DFT results

hexagonal La2O3 (space group P-3m1), Al on La's site next to a vacancy of O, charge +1, at a 6-fold site of O, C1 but nearly Cs symmetry, atom: the defect's Al, with 4 O as neighbours by DFT (r2SCAN) -> maximum eigenvalue of the atom's 3×3 on-site Hessian block (all other atoms frozen) 24.9 eV/Å², self-force constant along the middle principal axis with the rest of the lattice frozen 24.7 eV/Å², on-site IFC (softest axis, other atoms fixed) 19.9 eV/Å²